LiCdBO3 (P-1), (110) surface, 4.4 Å film / HSE06 / mean distance to the nearest neighbour: 1.589 Å / distance between the film's outermost nuclei: 3.510 Å / shortest distance between two atoms: 1.353 Å
HfNbSn (I4/mmm), (100) surface, 8.0 Å film / r2SCAN / mean distance to the nearest neighbour: 2.871 Å / distance between the film's outermost nuclei: 6.951 Å / shortest distance between two atoms: 2.740 Å
BiAu, film with its surfaces parallel to the (001) planes, around 12 angstroms thick, outermost gold swapped out for silver / PBEsol / mean distance to the nearest neighbour: 2.828 Å / height between the outermost atoms: 8.787 Å / distance from a replaced site to the nearest atom of the rest of the film: 2.955 Å
Cu2Ni3Ru2 (11-20) (R3m, #160), 5.2 Å thick layer / PBEsol / mean distance to the nearest neighbour: 2.392 Å / distance between the film's outermost nuclei: 3.742 Å / shortest distance between two atoms: 2.339 Å
Sc5SeS5 (010) (P-1, #2), 5.5 Å thick layer / r2SCAN / mean distance to the nearest neighbour: 2.534 Å / distance between the film's outermost nuclei: 3.943 Å / shortest distance between two atoms: 2.411 Å
Zn4Ag (110) (Immm, #71), 9.2 Å thick layer / r2SCAN / mean distance to the nearest neighbour: 2.660 Å / distance between the film's outermost nuclei: 7.122 Å / shortest distance between two atoms: 2.641 Å
ZnIrMg, film with its surfaces parallel to the (110) planes, around 9 angstroms thick, outermost magnesium swapped out for indium / PBEsol / mean distance to the nearest neighbour: 2.573 Å / height between the outermost atoms: 7.176 Å / distance from a replaced site to the nearest atom of the rest of the film: 2.768 Å
Ta2Pd3 (I4/mmm), (110) surface, 4.0 Å film / r2SCAN / mean distance to the nearest neighbour: 2.638 Å / distance between the film's outermost nuclei: 1.903 Å / shortest distance between two atoms: 2.634 Å
Ni4PtCo4 (110) (I4/mmm, #139), 5.3 Å thick layer / r2SCAN / mean distance to the nearest neighbour: 2.473 Å / distance between the film's outermost nuclei: 3.620 Å / shortest distance between two atoms: 2.426 Å
LaGe (100) (Cmcm, #63), 6.8 Å thick layer / r2SCAN / mean distance to the nearest neighbour: 2.817 Å / distance between the film's outermost nuclei: 4.593 Å / shortest distance between two atoms: 2.523 Å
MgCu2Zn4 (R-3m), (0001) surface, 12.4 Å film / r2SCAN / mean distance to the nearest neighbour: 2.487 Å / distance between the film's outermost nuclei: 11.55 Å / shortest distance between two atoms: 2.457 Å
Li3YAs2 (P-3m1), (10-10) surface, 10.9 Å film / HSE06 / mean distance to the nearest neighbour: 2.575 Å / distance between the film's outermost nuclei: 10.10 Å / shortest distance between two atoms: 2.451 Å
Ge2SeTe (Pmc21, #26), two-dimensional crystal, thickness of 2 layers / r2SCAN+rVV10 / mean distance to the nearest neighbour: 2.615 Å
Hf5C4N (100) (C2/m, #12), 14.1 Å thick layer / r2SCAN / mean distance to the nearest neighbour: 2.203 Å / distance between the film's outermost nuclei: 12.74 Å / shortest distance between two atoms: 2.079 Å
PbCuY, film with its surfaces parallel to the (10-10) planes, around 8 angstroms thick, outermost copper swapped out for silver / PBEsol / mean distance to the nearest neighbour: 2.860 Å / height between the outermost atoms: 6.948 Å / distance from a replaced site to the nearest atom of the rest of the film: 2.894 Å
Co2TeO3Cl2 (P21/m, #11), two-dimensional crystal, thickness of 2 layers / r2SCAN+rVV10 / mean distance to the nearest neighbour: 2.027 Å / height between the outermost atoms: 16.62 Å / mean spacing of the layers: 8.207 Å
AgPd2Sr2 (100) (P4/mbm, #127), 7.4 Å thick layer / r2SCAN / mean distance to the nearest neighbour: 2.828 Å / distance between the film's outermost nuclei: 6.513 Å / shortest distance between two atoms: 2.669 Å
Fe5Si (P-3m1), (10-10) surface, 6.8 Å film / PBEsol / mean distance to the nearest neighbour: 2.328 Å / distance between the film's outermost nuclei: 5.489 Å / shortest distance between two atoms: 2.287 Å
HfCu2BaSe4 (001) (I222, #23), 12.7 Å thick layer / HSE06 / mean distance to the nearest neighbour: 2.480 Å / distance between the film's outermost nuclei: 11.61 Å / shortest distance between two atoms: 2.303 Å
PtCo2Ir (11-20) (R-3m, #166), 4.0 Å thick layer / r2SCAN / mean distance to the nearest neighbour: 2.451 Å / distance between the film's outermost nuclei: 2.596 Å / shortest distance between two atoms: 2.287 Å
PbB2Se4 (I422), (100) surface, 14.8 Å film / HSE06 / mean distance to the nearest neighbour: 2.204 Å / distance between the film's outermost nuclei: 13.52 Å / shortest distance between two atoms: 2.047 Å
YPo (001) (Fm-3m, #225), 12.5 Å thick layer / r2SCAN / mean distance to the nearest neighbour: 3.155 Å / distance between the film's outermost nuclei: 10.61 Å / shortest distance between two atoms: 3.116 Å
ZnRh (110) (Pm-3m, #221), 6.3 Å thick layer / r2SCAN / mean distance to the nearest neighbour: 2.554 Å / distance between the film's outermost nuclei: 4.312 Å / shortest distance between two atoms: 2.520 Å
BiAlCa2O6 (010) (P21/c, #14), 5.6 Å thick layer / HSE06 / mean distance to the nearest neighbour: 1.950 Å / distance between the film's outermost nuclei: 5.026 Å / shortest distance between two atoms: 1.743 Å